Simulation summary

Crystal & Space group & Case & Method & Remark & Result \\
\hline
HfFe5 & F-43m & Al on the Fe site (16-fold site), substitution level 1/20 & GGA-PBEsol & - & near-Fermi-level density of states (DOS, window half-width ≈ 0.4 eV) 0.896 states/eV per atom; spin polarisation in the vicinity of the Fermi level -21.50 %; net spin magnetization integrated over the cell 35.62 Bohr magnetons; highest spin moment of any atom 2.794 Bohr magnetons \\
LaRhC2 & P41 & Ni substituting for Rh, 1 in 8 & GGA-PBEsol & - & substitution energy E_sub 0.2 eV \\
ordered Sn0.25Ge0.75S0.5Te0.5 & Pm & Pb on the Ge site (next to 1 S), substitution level 1/12 & B1WC & doubtful & computed largest gap near E_F 0.554 eV; computed energy separation between the highest filled and lowest empty states 0.554 eV \\
Ca2ScBiO6 & P21/c & - & HSE06 hybrid DFT & - & mean atomic volume 13 Å³ per atom \\